Simulation summary

PdAuO$_{2}$ (space group C2/m, monoclinic) was studied in r²SCAN, where its transmittance of daylight through a film 10 nm thick equals 43 %, its plasmonic quality −ε1/ε2 at 633 nm equals 0.00, its reflectance at 633 nm equals 39 %, its contrast of the reflectance between polarisations at 633 nm equals 4 points, its mean ε2 of the transitions between bands from 800 to 2500 nm equals 13.9 and its mean absorption of a small sphere in water from 700 to 1350 nm equals 5.6 μm² per μm³. Hg3Te2Se (space group Imm2) was studied in r2SCAN+rVV10, where its transmittance of daylight through a film 10 nm thick equals 38 %, its plasmonic quality −ε1/ε2 at 633 nm equals 0.00, its reflectance at 633 nm equals 40 %, its contrast of the reflectance between polarisations at 633 nm equals 2 points and its redness a* less yellowness b* equals -6.5. Within r²SCAN, B20 CoSi (space group P213) is found to have a transmittance of daylight through a film 10 nm thick of 28 %, a plasmonic quality −ε1/ε2 at 250 nm of 0.00, a reflectance at 250 nm of 39 % and a contrast of the reflectance between polarisations at 250 nm of 0 points. lautite (CuAsS) (space group Pnma) was studied in r2SCAN+rVV10, where its transmittance of daylight through a film 10 nm thick equals 37 %, its plasmonic quality −ε1/ε2 at 633 nm equals 0.00, its reflectance at 633 nm equals 35 % and its contrast of the reflectance between polarisations at 633 nm equals 5 points. TiPdSi (space group Pnma, orthorhombic) was studied in r²SCAN, where its transmittance of daylight through a film 10 nm thick equals 22 %, its plasmonic quality −ε1/ε2 at 633 nm equals 0.00, its reflectance at 633 nm equals 55 %, its contrast of the reflectance between polarisations at 633 nm equals 11 points, its mean ε2 of the transitions between bands from 800 to 2500 nm equals 40.1 and its mean absorption of a small sphere in water from 700 to 1350 nm equals 3.6 μm² per μm³. Hg$_{4}$Te$_{3}$S (space group P$\bar{4}$m2, tetragonal) was studied in r2SCAN+rVV10, where its transmittance of daylight through a film 10 nm thick equals 42 %, its plasmonic quality −ε1/ε2 at 633 nm equals 0.00, its reflectance at 633 nm equals 37 %, its contrast of the reflectance between polarisations at 633 nm equals 2 points and its redness a* less yellowness b* equals -1.8. CaLaFeVO$_{6}$ (space group Pc, monoclinic) was studied in r²SCAN, where its transmittance of daylight through a film 10 nm thick equals 84 %, its plasmonic quality −ε1/ε2 at 633 nm equals 0.00, its reflectance at 633 nm equals 17 %, its contrast of the reflectance between polarisations at 633 nm equals 4 points, its mean ε2 of the transitions between bands from 800 to 2500 nm equals 6.1 and its mean absorption of a small sphere in water from 700 to 1350 nm equals 5.54 μm² per μm³. Within r²SCAN, HfSe (space group P$\bar{6}$m2, hexagonal) is found to have a transmittance of daylight through a film 10 nm thick of 26 %, a plasmonic quality −ε1/ε2 at 633 nm of 0.00, a reflectance at 633 nm of 49 %, a contrast of the reflectance between polarisations at 633 nm of 5 points, a mean ε2 of the transitions between bands from 800 to 2500 nm of 16.1 and a mean absorption of a small sphere in water from 700 to 1350 nm of 3.22 μm² per μm³. GeSb$_{4}$Se$_{4}$ (space group P$\bar{3}$m1, trigonal) was studied in r2SCAN+D4, where its transmittance of daylight through a film 10 nm thick equals 10 %, its width of the hyperbolic range of photon energy equals 0.00 eV, its chroma C* equals 2, its lightness L* equals 83, its redness a* equals -2 and its yellowness b* equals 0.0. Within r2SCAN+rVV10, Si2TeS (space group Pm) is found to have a transmittance of daylight through a film 10 nm thick of 17 %, a plasmonic quality −ε1/ε2 at 633 nm of 0.00, a reflectance at 633 nm of 58 %, a contrast of the reflectance between polarisations at 633 nm of 10 points, a mean ε2 of the transitions between bands from 800 to 2500 nm of 12.9 and a mean absorption of a small sphere in water from 700 to 1350 nm of 2.4 μm² per μm³. Within r²SCAN, TiNb$_{3}$S$_{6}$ (space group P6$_{3}$22, hexagonal) is found to have a transmittance of daylight through a film 10 nm thick of 31 %, a plasmonic quality −ε1/ε2 at 633 nm of 0.00, a reflectance at 633 nm of 45 %, a contrast of the reflectance between polarisations at 633 nm of 6 points, a mean ε2 of the transitions between bands from 800 to 2500 nm of 6.3 and a mean absorption of a small sphere in water from 700 to 1350 nm of 2.28 μm² per μm³. Within r²SCAN, Ca$_{5}$Ge$_{3}$ (space group I4/mcm, tetragonal) is found to have a transmittance of daylight through a film 10 nm thick of 22 %, a plasmonic quality −ε1/ε2 at 250 nm of 0.12, a reflectance at 250 nm of 36 % and a contrast of the reflectance between polarisations at 250 nm of 0 points. Within r2SCAN+rVV10, laitakarite (Bi$_{4}$Se$_{3}$) (space group R$\bar{3}$m, rhombohedral) is found to have a transmittance of daylight through a film 10 nm thick of 17 %, a plasmonic quality −ε1/ε2 at 633 nm of 0.00, a reflectance at 633 nm of 49 % and a contrast of the reflectance between polarisations at 633 nm of 4 points. NbCo$_{2}$B (space group Pnma, orthorhombic) was studied in r²SCAN, where its transmittance of daylight through a film 10 nm thick equals 15 %, its plasmonic quality −ε1/ε2 at 633 nm equals 0.00, its reflectance at 633 nm equals 60 %, its contrast of the reflectance between polarisations at 633 nm equals 8 points, its mean ε2 of the transitions between bands from 800 to 2500 nm equals 52.8 and its mean absorption of a small sphere in water from 700 to 1350 nm equals 3.12 μm² per μm³. ZrSe$_{5}$ (space group Cmcm, orthorhombic) was studied in r2SCAN+D4, where its transmittance of daylight through a film 10 nm thick equals 39 %, its width of the hyperbolic range of photon energy equals 0.00 eV, its chroma C* equals 9, its lightness L* equals 73, its redness a* equals -2 and its yellowness b* equals 9. Cr$_{2}$VO$_{6}$ (space group P4$_{2}$/mnm, tetragonal) was studied in r²SCAN, where its transmittance of daylight through a film 10 nm thick equals 72 %, its plasmonic quality −ε1/ε2 at 633 nm equals 0.00, its reflectance at 633 nm equals 22 %, its contrast of the reflectance between polarisations at 633 nm equals 1 points and its redness a* less yellowness b* equals 20.7.